r²SCAN gives Sr8Ca8Y7Ru8O45(BO3) (P1, no. 1) a largest atomic moment of 1.59 μB and a lead of parallel spins over the best other order of -26 meV per magnetic atom. r2SCAN+U gives Ba3PdV4(PO4)8 (C2, no. 5) (remark: the magnetic order is undecided) a largest atomic moment of 1.25 μB, a magnetisation of 0.04 T and a lead of parallel spins over the best other order of -11 meV per magnetic atom. SCAN gives LiRh3O6 (C2/m, no. 12) (remark: the magnetic order is undecided) a largest atomic moment of 0.11 μB, a magnetisation of 0.00 T, a size of the spin polarisation at Fermi level of 0.00 % and a lead of parallel spins over the best other order of -2 meV per magnetic atom. r2SCAN+rVV10 gives Mn3Pd2 (C2/m, no. 12) a largest atomic moment of 4.03 μB, a magnetisation of 0.00 T, a size of the spin polarisation at Fermi level of 0.00 % and a lead of parallel spins over the best other order of -221 meV per magnetic atom. HSE06 predicts that Pr3Al3V2O12 (Ia-3d, no. 230) (remark: 4f moments left out) has a largest atomic moment of 1.57 μB and a magnetisation of 0.19 T. r²SCAN predicts that Mn3Co8Si5 (Pm-3m) has a largest atomic moment of 3.19 μB, a magnetisation of 1.15 T, a size of the spin polarisation at Fermi level of 100 % and a lead of parallel spins over the best other order of 90 meV per magnetic atom. r²SCAN predicts that Ru3Al2 (I4/mmm, no. 139) (remark: the magnetic order is undecided) has a largest atomic moment of 0.28 μB, a magnetisation of 0.00 T, a size of the spin polarisation at Fermi level of 0.00 % and a lead of parallel spins over the best other order of -2 meV per magnetic atom. r2SCAN+U+rVV10 gives Mn2GeSi4O12 (P-1, no. 2) a largest atomic moment of 4.13 μB, a magnetisation of 0.00 T and a lead of parallel spins over the best other order of -36 meV per magnetic atom. r²SCAN gives Ti2Fe4BeAl (P4/mmm, no. 123) a largest atomic moment of 2.15 μB, a magnetisation of 0.68 T and a size of the spin polarisation at Fermi level of 20 %. r²SCAN gives thiospinel CuNi2S4 a largest atomic moment of 0.51 μB, a magnetisation of 0.11 T, a size of the spin polarisation at Fermi level of 91 % and a lead of parallel spins over the best other order of 17 meV per magnetic atom. r²SCAN predicts that NaHfTaV2Ge2O (P4/nmm, no. 129) has a largest atomic moment of 0.90 μB, a magnetisation of 0.00 T, a size of the spin polarisation at Fermi level of 0.00 % and a lead of parallel spins over the best other order of -21 meV per magnetic atom. r²SCAN predicts that WReCo2P2 (Pmn2_1, no. 31) has a largest atomic moment of 0.62 μB, a magnetisation of 0.18 T, a size of the spin polarisation at Fermi level of 47 % and a lead of parallel spins over the best other order of 6 meV per magnetic atom.